{"formula": "Ca3(BO3)2", "sg": "Pnnm", "xc": "r2SCAN", "B 2p orbital occupancy per atom": 1.0, "boron 2p band centre (filled states only, valence band top at zero) [eV]": -4.02, "O 2p orbital occupancy per atom": 5.1, "oxygen 2p band centre (filled states only, valence band top at zero) [eV]": -2.28}
{"formula": "CeNiRuGe₂", "sg": "#129", "xc": "r2SCAN", "Ce 5d orbital occupancy per atom": 2.3, "occupied Ce 5d band centre relative to EF [eV]": -2.78, "Ce 4f orbital occupancy per atom": 1.1, "occupied Ce 4f band centre relative to EF [eV]": -0.54, "Ni 3d orbital occupancy per atom": 8.9, "occupied Ni 3d band centre relative to EF [eV]": -2.11}
{"formula": "CdTh(PO₄)₂", "sg": "#2", "xc": "r2SCAN", "Cd 4d orbital occupancy per atom": 10, "cadmium 4d band centre (filled states only, valence band top at zero) [eV]": -6.05, "Th 6d orbital occupancy per atom": 1.3, "thorium 6d band centre (filled states only, valence band top at zero) [eV]": -3.86, "Th 5f orbital occupancy per atom": 0.5, "thorium 5f band centre (filled states only, valence band top at zero) [eV]": -2.49}
{"formula": "CePd₂Al₃", "sg": "#191", "xc": "r2SCAN", "Al 3p orbital occupancy per atom": 2.2, "occupied Al 3p band centre relative to EF [eV]": -3.09}
{"formula": "C₁₄H₈S₂", "sg": "#14", "xc": "r²SCAN+rVV10", "C 2p orbital occupancy per atom": 3.1, "H 1s orbital occupancy per atom": 0.7, "hydrogen 1s band centre (filled states only, valence band top at zero) [eV]": -6.26, "S 3p orbital occupancy per atom": 3.9, "sulfur 3p band centre (filled states only, valence band top at zero) [eV]": -3.90}
{"formula": "NiRh₄Ga₅", "sg": "#123", "xc": "r2SCAN", "Ni 3d orbital occupancy per atom": 8.9, "occupied Ni 3d band centre relative to EF [eV]": -2.32, "Rh 4d orbital occupancy per atom": 8.4, "occupied Rh 4d band centre relative to EF [eV]": -3.26, "Ga 4s orbital occupancy per atom": 1.0, "occupied Ga 4s band centre relative to EF [eV]": -8.24}
{"formula": "Pd2PtSn8", "sg": "P-1", "xc": "r2SCAN", "Sn 5p orbital occupancy per atom": 2.4, "occupied Sn 5p band centre relative to EF [eV]": -3.18}
{"formula": "FeSbO₄", "sg": "#119", "xc": "r²SCAN+U", "Fe 3d orbital occupancy per atom": 5.6, "iron 3d band centre (filled states only, valence band top at zero) [eV]": -5.05, "Sb 5s orbital occupancy per atom": 0.7, "antimony 5s band centre (filled states only, valence band top at zero) [eV]": -8.00, "Sb 5p orbital occupancy per atom": 1.0, "antimony 5p band centre (filled states only, valence band top at zero) [eV]": -4.75}
{"formula": "Cs3US4", "sg": "Cmmm", "xc": "r²SCAN+rVV10", "Cs 5p orbital occupancy per atom": 6.0, "cesium 5p band centre (filled states only, valence band top at zero) [eV]": -8.24, "U 6d orbital occupancy per atom": 2.6, "U 5f orbital occupancy per atom": 2.8, "uranium 5f band centre (filled states only, valence band top at zero) [eV]": -0.73, "S 3p orbital occupancy per atom": 4.8}
{"formula": "Mg₂InSn₂", "sg": "#127", "xc": "r2SCAN", "In 5s orbital occupancy per atom": 1.6, "occupied In 5s band centre relative to EF [eV]": -4.36, "In 5p orbital occupancy per atom": 1.7, "occupied In 5p band centre relative to EF [eV]": -3.48, "Sn 5s orbital occupancy per atom": 1.7, "occupied Sn 5s band centre relative to EF [eV]": -7.12}
{"formula": "Pu(HF₂)F₂", "sg": "#63", "xc": "r²SCAN+U", "Pu 6d orbital occupancy per atom": 0.9, "plutonium 6d band centre (filled states only, valence band top at zero) [eV]": -6.40, "Pu 5f orbital occupancy per atom": 5.1, "plutonium 5f band centre (filled states only, valence band top at zero) [eV]": -0.95, "H 1s orbital occupancy per atom": 0.3, "hydrogen 1s band centre (filled states only, valence band top at zero) [eV]": -9.65}
{"formula": "C₆H₄AgN₃O₃", "sg": "#14", "xc": "r²SCAN+rVV10", "Ag 4d orbital occupancy per atom": 9.9, "silver 4d band centre (filled states only, valence band top at zero) [eV]": -1.56, "C 2p orbital occupancy per atom": 2.6, "carbon 2p band centre (filled states only, valence band top at zero) [eV]": -5.41, "O 2p orbital occupancy per atom": 4.5, "oxygen 2p band centre (filled states only, valence band top at zero) [eV]": -3.65}
{"formula": "Y₂MgSnO₆", "sg": "#146", "xc": "r2SCAN", "Y 4d orbital occupancy per atom": 1.2, "yttrium 4d band centre (filled states only, valence band top at zero) [eV]": -2.13, "Sn 5s orbital occupancy per atom": 0.6, "tin 5s band centre (filled states only, valence band top at zero) [eV]": -5.82, "Sn 5p orbital occupancy per atom": 0.9, "tin 5p band centre (filled states only, valence band top at zero) [eV]": -3.25}
{"formula": "Sc₂Pd", "sg": "#227", "xc": "r2SCAN", "Sc 3d orbital occupancy per atom": 1.8, "occupied Sc 3d band centre relative to EF [eV]": -1.49, "Pd 4d orbital occupancy per atom": 9.3, "occupied Pd 4d band centre relative to EF [eV]": -3.67}
{"formula": "Y₃Ir₂Sn₄", "sg": "#12", "xc": "r2SCAN", "Y 4d orbital occupancy per atom": 2.1, "occupied Y 4d band centre relative to EF [eV]": -2.32, "Ir 5d orbital occupancy per atom": 8.1, "occupied Ir 5d band centre relative to EF [eV]": -2.70, "Sn 5s orbital occupancy per atom": 1.4, "occupied Sn 5s band centre relative to EF [eV]": -7.94}
{"formula": "La5Si2Te", "sg": "I4/mcm", "xc": "r2SCAN", "La 5d orbital occupancy per atom": 2.3, "occupied La 5d band centre relative to EF [eV]": -1.62, "La 4f orbital occupancy per atom": 0.1, "occupied La 4f band centre relative to EF [eV]": -1.39, "Si 3p orbital occupancy per atom": 2.8, "occupied Si 3p band centre relative to EF [eV]": -2.05}
{"formula": "Rb₂Pt(IO₃)₆", "sg": "#148", "xc": "r2SCAN", "Rb 4p orbital occupancy per atom": 6.0, "rubidium 4p band centre (filled states only, valence band top at zero) [eV]": -8.26, "Pt 5d orbital occupancy per atom": 7.6, "platinum 5d band centre (filled states only, valence band top at zero) [eV]": -3.31, "I 5p orbital occupancy per atom": 2.3, "iodine 5p band centre (filled states only, valence band top at zero) [eV]": -5.20}
{"formula": "Pd₇In₂Ga₂", "sg": "#2", "xc": "r2SCAN", "Ga 4s orbital occupancy per atom": 1.1, "occupied Ga 4s band centre relative to EF [eV]": -7.12, "Ga 4p orbital occupancy per atom": 2.0, "occupied Ga 4p band centre relative to EF [eV]": -3.90}
{"formula": "K₂Zn₂AsP", "sg": "#187", "xc": "r²SCAN+rVV10", "As 4p orbital occupancy per atom": 4.7, "arsenic 4p band centre (filled states only, valence band top at zero) [eV]": -2.20, "P 3p orbital occupancy per atom": 4.7, "phosphorus 3p band centre (filled states only, valence band top at zero) [eV]": -2.28}
{"formula": "K₅GaSn₂", "sg": "#11", "xc": "r2SCAN", "K 3p orbital occupancy per atom": 6.0, "potassium 3p band centre (filled states only, valence band top at zero) [eV]": -15.46, "Ga 4s orbital occupancy per atom": 1.3, "gallium 4s band centre (filled states only, valence band top at zero) [eV]": -6.15, "Ga 4p orbital occupancy per atom": 2.3, "gallium 4p band centre (filled states only, valence band top at zero) [eV]": -2.12}
{"formula": "Y₂MnAuC", "sg": "#123", "xc": "r2SCAN", "C 2p orbital occupancy per atom": 3.5, "occupied C 2p band centre relative to EF [eV]": -2.73}
{"formula": "Cu₅Cr₂O₂(PO₄)₄", "sg": "#12", "xc": "r²SCAN+U", "Cu 3d orbital occupancy per atom": 9.2, "copper 3d band centre (filled states only, valence band top at zero) [eV]": -3.74, "Cr 3d orbital occupancy per atom": 4.0, "chromium 3d band centre (filled states only, valence band top at zero) [eV]": -2.15, "P 3p orbital occupancy per atom": 1.0, "phosphorus 3p band centre (filled states only, valence band top at zero) [eV]": -5.88}
{"formula": "Mg₃In₅Ga₃", "sg": "#189", "xc": "r2SCAN", "Ga 4p orbital occupancy per atom": 2.3, "occupied Ga 4p band centre relative to EF [eV]": -3.32}
{"formula": "SmRuGe", "sg": "#129", "xc": "r2SCAN", "Ge 4p orbital occupancy per atom": 2.9, "occupied Ge 4p band centre relative to EF [eV]": -3.07}